Calculated properties

O4ScTa in P2_1, #4, +0.5% uniaxial deformation along [100] / PBE / total energy per atom referenced to zero strain: 0.181 meV/atom / σ (uniaxial, tension positive): 1.206 GPa
N3NbTaTi in C2, #5 / PBEsol / volume per atom: 10.1 Å3/atom
NbTaCo4 in F-43m / r2SCAN / density of states N(E) averaged over approximately EF ± 0.2 eV: 1.455 states/eV per atom
Al2AsGaN4 in Pm, #6 / PBEsol / calculated bandgap energy: 0.15 eV
HfO8SiTi2 in Pmmm, #47 / optB88-vdW+U / electron effective mass m*: 0.89 m0
HfO2Sr in R3m, #160 / vdW-DF-C09 (remark: doubtful) / electron effective mass m*: 0.88 m0
alpha-CdO4S in Pmn2_1, #31 / PBEsol / B0: 60 GPa
AlB3N3P in Pmm2, #25 / r²SCAN+D3(BJ) / density of states N(E) averaged over approximately EF ± 0.2 eV: 0.201 states/eV per atom